DFT-r2SCAN gives As1 Ni1 Sc1 (space group F-43m) a peak electromechanical coupling k² of the shear thickness mode of 1.1 %, a maximum effective transverse piezoelectric coefficient e31,f of 0.41 C/m² and an energy-harvesting figure of merit FOM_max of 0.97 GPa.
r2SCAN + spin-orbit coupling predicts that As4 Ga4 Hg1 S1 (space group R3m) (remark: The undoped crystal's own electrons and holes change the coefficient by 10 μV/K or more up to 10¹⁸ per cm³ at 900 K, and the second set's often at heavier doping and lower temperature too. Those values hang on the gap, and on giving electrons and holes the same relaxation time. r2SCAN usually makes a gap too narrow. HSE06 gives these bands a gap of 1.01 eV) has an intrinsic σ/τ along the a axis at 300 K of 8e-06 ×10¹⁸ per Ω m s, an intrinsic σ/τ along the a axis at 600 K of 0.0077 ×10¹⁸ per Ω m s, an intrinsic σ/τ along the a axis at 900 K of 0.098 ×10¹⁸ per Ω m s, a c-axis electrical conductivity per relaxation time σ/τ of the undoped material at 300 K of 6.1e-06 ×10¹⁸ per Ω m s, a c-axis electrical conductivity per relaxation time σ/τ of the undoped material at 600 K of 0.0065 ×10¹⁸ per Ω m s and a c-axis electrical conductivity per relaxation time σ/τ of the undoped material at 900 K of 0.087 ×10¹⁸ per Ω m s.